Calculated properties

Compound & Space group & System & Functional & Result \\
\hline
PdZn$_7$ & Fm$\bar{3}$m, #225 & - & DFT-r2SCAN & average DOS within approximately ±0.4 eV of the Fermi level 0.235 states/eV per atom \\
MgCu3S2Te2 & C2 & - & TM & average DOS within approximately ±0.4 eV of the Fermi level 0.515 states/eV per atom \\
SrPt3Si2 & P6/mmm & Sb substituting for Si, 5.56% Sb & DFT-PBEsol & average DOS within approximately ±0.4 eV of the Fermi level 0.495 states/eV per atom \\
Mo$_9$Pt$_2$Ag & P2/m, #10 & neutral Pt$_\text{Mo}$ center (site 1 of 4), 24-atom cell & r²SCAN+D3(BJ) & average DOS within approximately ±0.4 eV of the Fermi level 0.718 states/eV per atom \\
AlB2-type YB2 & P6/mmm & K substituting for Y, 1 in 8 & TM & average DOS within approximately ±0.4 eV of the Fermi level 0.355 states/eV per atom \\
TaIr & Pmma, #51 & Nb$_\text{Ir}$ center (site 1 of 2), 1 in 12 & DFT (LDA) & average DOS within approximately ±0.4 eV of the Fermi level 0.793 states/eV per atom \\
B11 TiAu & - & Mo$_\text{Ti}$ center, 1 in 16 & DFT-PBEsol & average DOS within approximately ±0.4 eV of the Fermi level 0.619 states/eV per atom \\
ZrMoSeTe$_3$ & P3m1, #156 & - & DFT-HSE06 & average DOS within approximately ±0.4 eV of the Fermi level 0.204 states/eV per atom \\
Mg$_3$Ag$_2$Ga$_9$ & C2/m, #12 & Pb$_\text{Ag}$ center, 1 in 4 & PBEsol+D3(BJ) & average DOS within approximately ±0.4 eV of the Fermi level 0.345 states/eV per atom \\
Ti3TaAl4 & C2/m & Zn substituting for Al (site 1 of 2), 1 in 16 & optB88-vdW & average DOS within approximately ±0.4 eV of the Fermi level 0.762 states/eV per atom \\
CaPd$_4$Ge$_2$ & P4$_2$/mnm, #136 & Li$_\text{Pd}$ center, 1 in 16 & optB88-vdW & average DOS within approximately ±0.4 eV of the Fermi level 0.454 states/eV per atom \\
InCoTiSe$_3$ & P2$_1$/m, #11 & neutral Co$_\text{i}$ center, 36-atom cell & DFT-PBEsol & average DOS within approximately ±0.4 eV of the Fermi level 0.560 states/eV per atom; DOS spin polarization near E$_F$ -22.25 %; total spin magnetic moment of the cell 7.641 μ_B; largest on-site spin moment 1.194 μ_B \\